Computed values

crystal & system & functional & remark & result \\
\hline
gaseous SeCl(NH2) & name: amidochloroselenium & binary-encounter-Bethe (BEB) theory on G0W0 levels//ωB97X-D3(BJ) & not checked against measurements & Maxwell-averaged electron ionisation rate coefficient ⟨σv⟩ at T$_e$ = 2 eV 4.1e-16 m³/s; Maxwell-averaged electron ionisation rate coefficient ⟨σv⟩ at T$_e$ = 3 eV 3e-15 m³/s; Maxwell-averaged electron ionisation rate coefficient ⟨σv⟩ at T$_e$ = 5 eV 1.8e-14 m³/s; Maxwell-averaged electron ionisation rate coefficient ⟨σv⟩ at T$_e$ = 10 eV 8.3e-14 m³/s \\
gaseous BCl2(NC4H8) & name: dichloro(pyrrolidino)borane & binary-encounter-Bethe (BEB) theory on Hartree-Fock orbitals with an ωB97M-V threshold & not checked against measurements & Maxwell-averaged electron ionisation rate coefficient ⟨σv⟩ at T$_e$ = 2 eV 3.3e-16 m³/s; Maxwell-averaged electron ionisation rate coefficient ⟨σv⟩ at T$_e$ = 3 eV 3e-15 m³/s; Maxwell-averaged electron ionisation rate coefficient ⟨σv⟩ at T$_e$ = 5 eV 2.1e-14 m³/s; Maxwell-averaged electron ionisation rate coefficient ⟨σv⟩ at T$_e$ = 10 eV 1.2e-13 m³/s \\
gaseous AlCl2 & name: aluminium dichloride & binary-encounter-Bethe (BEB) theory on G0W0 levels//ωB97X-D3(BJ) & not checked against measurements & Maxwell-averaged electron ionisation rate coefficient ⟨σv⟩ at T$_e$ = 2 eV 2.9e-16 m³/s; Maxwell-averaged electron ionisation rate coefficient ⟨σv⟩ at T$_e$ = 3 eV 2.4e-15 m³/s; Maxwell-averaged electron ionisation rate coefficient ⟨σv⟩ at T$_e$ = 5 eV 1.5e-14 m³/s; Maxwell-averaged electron ionisation rate coefficient ⟨σv⟩ at T$_e$ = 10 eV 7.6e-14 m³/s \\
gaseous CaCl2 & name: calcium dichloride & binary-encounter-Bethe (BEB) theory on G0W0 levels//ωB97X-D3(BJ) & not checked against measurements & Maxwell-averaged electron ionisation rate coefficient ⟨σv⟩ at T$_e$ = 2 eV 3.5e-16 m³/s; Maxwell-averaged electron ionisation rate coefficient ⟨σv⟩ at T$_e$ = 3 eV 3e-15 m³/s; Maxwell-averaged electron ionisation rate coefficient ⟨σv⟩ at T$_e$ = 5 eV 1.9e-14 m³/s; Maxwell-averaged electron ionisation rate coefficient ⟨σv⟩ at T$_e$ = 10 eV 8.9e-14 m³/s \\
gaseous PtMe(cod) & name: (1,5-cyclooctadiene)(methyl)platinum & binary-encounter-Bethe (BEB) theory on G0W0 levels//ωB97X-D3(BJ) & not checked against measurements & Maxwell-averaged electron ionisation rate coefficient ⟨σv⟩ at T$_e$ = 2 eV 2.1e-15 m³/s; Maxwell-averaged electron ionisation rate coefficient ⟨σv⟩ at T$_e$ = 3 eV 1.2e-14 m³/s; Maxwell-averaged electron ionisation rate coefficient ⟨σv⟩ at T$_e$ = 5 eV 6e-14 m³/s; Maxwell-averaged electron ionisation rate coefficient ⟨σv⟩ at T$_e$ = 10 eV 2.6e-13 m³/s \\
gaseous HBr & name: hydrogen bromide & binary-encounter-Bethe (BEB) theory on G0W0 levels//ωB97X-D3(BJ) & not checked against measurements & Maxwell-averaged electron ionisation rate coefficient ⟨σv⟩ at T$_e$ = 2 eV 1.1e-16 m³/s; Maxwell-averaged electron ionisation rate coefficient ⟨σv⟩ at T$_e$ = 3 eV 1e-15 m³/s; Maxwell-averaged electron ionisation rate coefficient ⟨σv⟩ at T$_e$ = 5 eV 7.1e-15 m³/s; Maxwell-averaged electron ionisation rate coefficient ⟨σv⟩ at T$_e$ = 10 eV 3.6e-14 m³/s \\
gaseous Co(vtms)(CO)(NO) & name: carbonyl(nitrosyl)(vinyltrimethylsilane)cobalt & binary-encounter-Bethe (BEB) theory on Hartree-Fock orbitals with an ωB97M-V threshold & not checked against measurements; its ionization threshold is unsure; Hartree-Fock's electronic state differs from DFT's, so it's rougher; spin-contaminated & Maxwell-averaged electron ionisation rate coefficient ⟨σv⟩ at T$_e$ = 2 eV 7.1e-16 m³/s; Maxwell-averaged electron ionisation rate coefficient ⟨σv⟩ at T$_e$ = 3 eV 4.7e-15 m³/s; Maxwell-averaged electron ionisation rate coefficient ⟨σv⟩ at T$_e$ = 5 eV 2.8e-14 m³/s; Maxwell-averaged electron ionisation rate coefficient ⟨σv⟩ at T$_e$ = 10 eV 1.5e-13 m³/s \\
gaseous Cu(OH)2 & name: dihydroxocopper & binary-encounter-Bethe (BEB) theory on G0W0 levels//ωB97X-D3(BJ) & not checked against measurements & Maxwell-averaged electron ionisation rate coefficient ⟨σv⟩ at T$_e$ = 2 eV 1.1e-16 m³/s; Maxwell-averaged electron ionisation rate coefficient ⟨σv⟩ at T$_e$ = 3 eV 1e-15 m³/s; Maxwell-averaged electron ionisation rate coefficient ⟨σv⟩ at T$_e$ = 5 eV 7.6e-15 m³/s; Maxwell-averaged electron ionisation rate coefficient ⟨σv⟩ at T$_e$ = 10 eV 4.3e-14 m³/s \\
gaseous PMe2(SiMe3) & name: dimethyl(trimethylsilyl)phosphine & binary-encounter-Bethe (BEB) theory on G0W0 levels//ωB97X-D3(BJ) & not checked against measurements & Maxwell-averaged electron ionisation rate coefficient ⟨σv⟩ at T$_e$ = 2 eV 8.8e-16 m³/s; Maxwell-averaged electron ionisation rate coefficient ⟨σv⟩ at T$_e$ = 3 eV 6.2e-15 m³/s; Maxwell-averaged electron ionisation rate coefficient ⟨σv⟩ at T$_e$ = 5 eV 3.7e-14 m³/s; Maxwell-averaged electron ionisation rate coefficient ⟨σv⟩ at T$_e$ = 10 eV 1.8e-13 m³/s \\
gaseous AlCl2(hmds) & name: (bis(trimethylsilyl)amido)dichloroaluminium & binary-encounter-Bethe (BEB) theory on G0W0 levels//ωB97X-D3(BJ) & not checked against measurements & Maxwell-averaged electron ionisation rate coefficient ⟨σv⟩ at T$_e$ = 2 eV 7e-16 m³/s; Maxwell-averaged electron ionisation rate coefficient ⟨σv⟩ at T$_e$ = 3 eV 6.6e-15 m³/s; Maxwell-averaged electron ionisation rate coefficient ⟨σv⟩ at T$_e$ = 5 eV 4.7e-14 m³/s; Maxwell-averaged electron ionisation rate coefficient ⟨σv⟩ at T$_e$ = 10 eV 2.6e-13 m³/s \\
gaseous LaH(vinyl)2 & name: hydridodivinyllanthanum & binary-encounter-Bethe (BEB) theory on G0W0 levels//ωB97X-D3(BJ) & not checked against measurements & Maxwell-averaged electron ionisation rate coefficient ⟨σv⟩ at T$_e$ = 2 eV 1.2e-15 m³/s; Maxwell-averaged electron ionisation rate coefficient ⟨σv⟩ at T$_e$ = 3 eV 7.5e-15 m³/s; Maxwell-averaged electron ionisation rate coefficient ⟨σv⟩ at T$_e$ = 5 eV 3.7e-14 m³/s; Maxwell-averaged electron ionisation rate coefficient ⟨σv⟩ at T$_e$ = 10 eV 1.6e-13 m³/s \\
gaseous Ti(vinyl)(NMe2)3 & name: tris(dimethylamido)(vinyl)titanium & binary-encounter-Bethe (BEB) theory on G0W0 levels//ωB97X-D3(BJ) & not checked against measurements & Maxwell-averaged electron ionisation rate coefficient ⟨σv⟩ at T$_e$ = 2 eV 1.5e-15 m³/s; Maxwell-averaged electron ionisation rate coefficient ⟨σv⟩ at T$_e$ = 3 eV 1e-14 m³/s; Maxwell-averaged electron ionisation rate coefficient ⟨σv⟩ at T$_e$ = 5 eV 5.6e-14 m³/s; Maxwell-averaged electron ionisation rate coefficient ⟨σv⟩ at T$_e$ = 10 eV 2.7e-13 m³/s \\
gaseous MoCpCl(CO)2 & name: dicarbonylchloro(cyclopentadienyl)molybdenum & binary-encounter-Bethe (BEB) theory on G0W0 levels//ωB97X-D3(BJ) & not checked against measurements; a ground state's spin is unsure & Maxwell-averaged electron ionisation rate coefficient ⟨σv⟩ at T$_e$ = 2 eV 1.2e-15 m³/s; Maxwell-averaged electron ionisation rate coefficient ⟨σv⟩ at T$_e$ = 3 eV 7.4e-15 m³/s; Maxwell-averaged electron ionisation rate coefficient ⟨σv⟩ at T$_e$ = 5 eV 4.1e-14 m³/s; Maxwell-averaged electron ionisation rate coefficient ⟨σv⟩ at T$_e$ = 10 eV 1.9e-13 m³/s \\
gaseous IrO & name: iridium monoxide & binary-encounter-Bethe (BEB) theory on G0W0 levels//ωB97X-D3(BJ) & not checked against measurements; a ground state's spin is unsure & Maxwell-averaged electron ionisation rate coefficient ⟨σv⟩ at T$_e$ = 2 eV 5e-16 m³/s; Maxwell-averaged electron ionisation rate coefficient ⟨σv⟩ at T$_e$ = 3 eV 3.2e-15 m³/s; Maxwell-averaged electron ionisation rate coefficient ⟨σv⟩ at T$_e$ = 5 eV 1.7e-14 m³/s; Maxwell-averaged electron ionisation rate coefficient ⟨σv⟩ at T$_e$ = 10 eV 7.3e-14 m³/s \\
gaseous AlCl3(C2H4) & name: trichloro(ethylene)aluminium & binary-encounter-Bethe (BEB) theory on G0W0 levels//ωB97X-D3(BJ) & not checked against measurements & Maxwell-averaged electron ionisation rate coefficient ⟨σv⟩ at T$_e$ = 2 eV 3e-16 m³/s; Maxwell-averaged electron ionisation rate coefficient ⟨σv⟩ at T$_e$ = 3 eV 3e-15 m³/s; Maxwell-averaged electron ionisation rate coefficient ⟨σv⟩ at T$_e$ = 5 eV 2.3e-14 m³/s; Maxwell-averaged electron ionisation rate coefficient ⟨σv⟩ at T$_e$ = 10 eV 1.3e-13 m³/s \\
gaseous Zr(OH) & name: hydroxozirconium & binary-encounter-Bethe (BEB) theory on G0W0 levels//ωB97X-D3(BJ) & not checked against measurements & Maxwell-averaged electron ionisation rate coefficient ⟨σv⟩ at T$_e$ = 2 eV 3.1e-15 m³/s; Maxwell-averaged electron ionisation rate coefficient ⟨σv⟩ at T$_e$ = 3 eV 1.2e-14 m³/s; Maxwell-averaged electron ionisation rate coefficient ⟨σv⟩ at T$_e$ = 5 eV 3.9e-14 m³/s; Maxwell-averaged electron ionisation rate coefficient ⟨σv⟩ at T$_e$ = 10 eV 1.1e-13 m³/s \\
gaseous RuCl2(NH2) & name: amidodichlororuthenium & binary-encounter-Bethe (BEB) theory on G0W0 levels//ωB97X-D3(BJ) & not checked against measurements & Maxwell-averaged electron ionisation rate coefficient ⟨σv⟩ at T$_e$ = 2 eV 5.3e-16 m³/s; Maxwell-averaged electron ionisation rate coefficient ⟨σv⟩ at T$_e$ = 3 eV 4.1e-15 m³/s; Maxwell-averaged electron ionisation rate coefficient ⟨σv⟩ at T$_e$ = 5 eV 2.5e-14 m³/s; Maxwell-averaged electron ionisation rate coefficient ⟨σv⟩ at T$_e$ = 10 eV 1.2e-13 m³/s \\
gaseous TiCl3I & name: trichloroiodotitanium & binary-encounter-Bethe (BEB) theory on G0W0 levels//ωB97X-D3(BJ) & not checked against measurements & Maxwell-averaged electron ionisation rate coefficient ⟨σv⟩ at T$_e$ = 2 eV 4.6e-16 m³/s; Maxwell-averaged electron ionisation rate coefficient ⟨σv⟩ at T$_e$ = 3 eV 4.2e-15 m³/s; Maxwell-averaged electron ionisation rate coefficient ⟨σv⟩ at T$_e$ = 5 eV 2.8e-14 m³/s; Maxwell-averaged electron ionisation rate coefficient ⟨σv⟩ at T$_e$ = 10 eV 1.4e-13 m³/s \\
gaseous Co(CO)(NO)(SMe2) & name: carbonyl(dimethyl sulfide)(nitrosyl)cobalt & binary-encounter-Bethe (BEB) theory on Hartree-Fock orbitals with an ωB97M-V threshold & not checked against measurements; its ionization threshold is unsure; spin-contaminated & Maxwell-averaged electron ionisation rate coefficient ⟨σv⟩ at T$_e$ = 2 eV 6.9e-16 m³/s; Maxwell-averaged electron ionisation rate coefficient ⟨σv⟩ at T$_e$ = 3 eV 3.8e-15 m³/s; Maxwell-averaged electron ionisation rate coefficient ⟨σv⟩ at T$_e$ = 5 eV 2e-14 m³/s \\
gaseous GaClBr2 & name: dibromochlorogallium & binary-encounter-Bethe (BEB) theory on G0W0 levels//ωB97X-D3(BJ) & not checked against measurements & Maxwell-averaged electron ionisation rate coefficient ⟨σv⟩ at T$_e$ = 2 eV 3.2e-16 m³/s; Maxwell-averaged electron ionisation rate coefficient ⟨σv⟩ at T$_e$ = 3 eV 3e-15 m³/s; Maxwell-averaged electron ionisation rate coefficient ⟨σv⟩ at T$_e$ = 5 eV 2.1e-14 m³/s; Maxwell-averaged electron ionisation rate coefficient ⟨σv⟩ at T$_e$ = 10 eV 1.1e-13 m³/s \\
gaseous CH2OH & name: hydroxymethyl radical & binary-encounter-Bethe (BEB) theory on G0W0 levels//ωB97X-D3(BJ) & not checked against measurements & Maxwell-averaged electron ionisation rate coefficient ⟨σv⟩ at T$_e$ = 2 eV 1.9e-16 m³/s; Maxwell-averaged electron ionisation rate coefficient ⟨σv⟩ at T$_e$ = 3 eV 1.1e-15 m³/s; Maxwell-averaged electron ionisation rate coefficient ⟨σv⟩ at T$_e$ = 5 eV 6.3e-15 m³/s; Maxwell-averaged electron ionisation rate coefficient ⟨σv⟩ at T$_e$ = 10 eV 3.2e-14 m³/s \\
gaseous SbCl2(OtBu) & name: (tert-butoxo)dichloroantimony & binary-encounter-Bethe (BEB) theory on G0W0 levels//ωB97X-D3(BJ) & not checked against measurements & Maxwell-averaged electron ionisation rate coefficient ⟨σv⟩ at T$_e$ = 2 eV 4.6e-16 m³/s; Maxwell-averaged electron ionisation rate coefficient ⟨σv⟩ at T$_e$ = 3 eV 4.3e-15 m³/s; Maxwell-averaged electron ionisation rate coefficient ⟨σv⟩ at T$_e$ = 5 eV 3.1e-14 m³/s; Maxwell-averaged electron ionisation rate coefficient ⟨σv⟩ at T$_e$ = 10 eV 1.7e-13 m³/s \\
gaseous Ir(cod) & name: (1,5-cyclooctadiene)iridium & binary-encounter-Bethe (BEB) theory on G0W0 levels//ωB97X-D3(BJ) & not checked against measurements & Maxwell-averaged electron ionisation rate coefficient ⟨σv⟩ at T$_e$ = 2 eV 2.8e-15 m³/s; Maxwell-averaged electron ionisation rate coefficient ⟨σv⟩ at T$_e$ = 3 eV 1.4e-14 m³/s; Maxwell-averaged electron ionisation rate coefficient ⟨σv⟩ at T$_e$ = 5 eV 6.5e-14 m³/s; Maxwell-averaged electron ionisation rate coefficient ⟨σv⟩ at T$_e$ = 10 eV 2.7e-13 m³/s \\
gaseous SeH(NiPr2) & name: (diisopropylamido)hydridoselenium & binary-encounter-Bethe (BEB) theory on G0W0 levels//ωB97X-D3(BJ) & not checked against measurements & Maxwell-averaged electron ionisation rate coefficient ⟨σv⟩ at T$_e$ = 2 eV 8.4e-16 m³/s; Maxwell-averaged electron ionisation rate coefficient ⟨σv⟩ at T$_e$ = 3 eV 6e-15 m³/s; Maxwell-averaged electron ionisation rate coefficient ⟨σv⟩ at T$_e$ = 5 eV 3.6e-14 m³/s; Maxwell-averaged electron ionisation rate coefficient ⟨σv⟩ at T$_e$ = 10 eV 1.8e-13 m³/s \\
gaseous Ga(iPr) & name: isopropylgallium & binary-encounter-Bethe (BEB) theory on G0W0 levels//ωB97X-D3(BJ) & not checked against measurements & Maxwell-averaged electron ionisation rate coefficient ⟨σv⟩ at T$_e$ = 2 eV 8.2e-16 m³/s; Maxwell-averaged electron ionisation rate coefficient ⟨σv⟩ at T$_e$ = 3 eV 4.6e-15 m³/s; Maxwell-averaged electron ionisation rate coefficient ⟨σv⟩ at T$_e$ = 5 eV 2.3e-14 m³/s; Maxwell-averaged electron ionisation rate coefficient ⟨σv⟩ at T$_e$ = 10 eV 1e-13 m³/s \\
gaseous SnCl3(NHtBu) & name: (tert-butylamido)trichlorotin & binary-encounter-Bethe (BEB) theory on G0W0 levels//ωB97X-D3(BJ) & not checked against measurements & Maxwell-averaged electron ionisation rate coefficient ⟨σv⟩ at T$_e$ = 2 eV 4.6e-16 m³/s; Maxwell-averaged electron ionisation rate coefficient ⟨σv⟩ at T$_e$ = 3 eV 4.5e-15 m³/s; Maxwell-averaged electron ionisation rate coefficient ⟨σv⟩ at T$_e$ = 5 eV 3.3e-14 m³/s; Maxwell-averaged electron ionisation rate coefficient ⟨σv⟩ at T$_e$ = 10 eV 1.8e-13 m³/s \\
gaseous Te(NEtMe)2 & name: bis(ethylmethylamido)tellurium & binary-encounter-Bethe (BEB) theory on G0W0 levels//ωB97X-D3(BJ) & not checked against measurements & Maxwell-averaged electron ionisation rate coefficient ⟨σv⟩ at T$_e$ = 2 eV 1.5e-15 m³/s; Maxwell-averaged electron ionisation rate coefficient ⟨σv⟩ at T$_e$ = 3 eV 9.2e-15 m³/s; Maxwell-averaged electron ionisation rate coefficient ⟨σv⟩ at T$_e$ = 5 eV 4.9e-14 m³/s; Maxwell-averaged electron ionisation rate coefficient ⟨σv⟩ at T$_e$ = 10 eV 2.2e-13 m³/s \\
gaseous TaHF2 & name: difluorohydridotantalum & binary-encounter-Bethe (BEB) theory on G0W0 levels//ωB97X-D3(BJ) & not checked against measurements; a ground state's spin is unsure & Maxwell-averaged electron ionisation rate coefficient ⟨σv⟩ at T$_e$ = 2 eV 3.7e-16 m³/s; Maxwell-averaged electron ionisation rate coefficient ⟨σv⟩ at T$_e$ = 3 eV 2.3e-15 m³/s; Maxwell-averaged electron ionisation rate coefficient ⟨σv⟩ at T$_e$ = 5 eV 1.2e-14 m³/s; Maxwell-averaged electron ionisation rate coefficient ⟨σv⟩ at T$_e$ = 10 eV 5.6e-14 m³/s \\
gaseous Sr(C5Me5) & name: (pentamethylcyclopentadienyl)strontium & binary-encounter-Bethe (BEB) theory on G0W0 levels//ωB97X-D3(BJ) & not checked against measurements & Maxwell-averaged electron ionisation rate coefficient ⟨σv⟩ at T$_e$ = 2 eV 6.9e-15 m³/s; Maxwell-averaged electron ionisation rate coefficient ⟨σv⟩ at T$_e$ = 3 eV 2.5e-14 m³/s; Maxwell-averaged electron ionisation rate coefficient ⟨σv⟩ at T$_e$ = 5 eV 8.7e-14 m³/s; Maxwell-averaged electron ionisation rate coefficient ⟨σv⟩ at T$_e$ = 10 eV 3e-13 m³/s \\
gaseous SiH3(OMe) & name: methoxysilane & binary-encounter-Bethe (BEB) theory on G0W0 levels//ωB97X-D3(BJ) & not checked against measurements & Maxwell-averaged electron ionisation rate coefficient ⟨σv⟩ at T$_e$ = 2 eV 1.2e-16 m³/s; Maxwell-averaged electron ionisation rate coefficient ⟨σv⟩ at T$_e$ = 3 eV 1.3e-15 m³/s; Maxwell-averaged electron ionisation rate coefficient ⟨σv⟩ at T$_e$ = 5 eV 9.8e-15 m³/s; Maxwell-averaged electron ionisation rate coefficient ⟨σv⟩ at T$_e$ = 10 eV 5.7e-14 m³/s \\
gaseous SnCl3(OSiH3) & name: trichloro(siloxo)tin & binary-encounter-Bethe (BEB) theory on G0W0 levels//ωB97X-D3(BJ) & not checked against measurements & Maxwell-averaged electron ionisation rate coefficient ⟨σv⟩ at T$_e$ = 2 eV 2.5e-16 m³/s; Maxwell-averaged electron ionisation rate coefficient ⟨σv⟩ at T$_e$ = 3 eV 2.8e-15 m³/s; Maxwell-averaged electron ionisation rate coefficient ⟨σv⟩ at T$_e$ = 5 eV 2.2e-14 m³/s; Maxwell-averaged electron ionisation rate coefficient ⟨σv⟩ at T$_e$ = 10 eV 1.3e-13 m³/s \\
gaseous TiCpF2 & name: (cyclopentadienyl)difluorotitanium & binary-encounter-Bethe (BEB) theory on Hartree-Fock orbitals with an ωB97M-V threshold & not checked against measurements & Maxwell-averaged electron ionisation rate coefficient ⟨σv⟩ at T$_e$ = 2 eV 3.7e-16 m³/s; Maxwell-averaged electron ionisation rate coefficient ⟨σv⟩ at T$_e$ = 3 eV 2.6e-15 m³/s; Maxwell-averaged electron ionisation rate coefficient ⟨σv⟩ at T$_e$ = 5 eV 1.7e-14 m³/s \\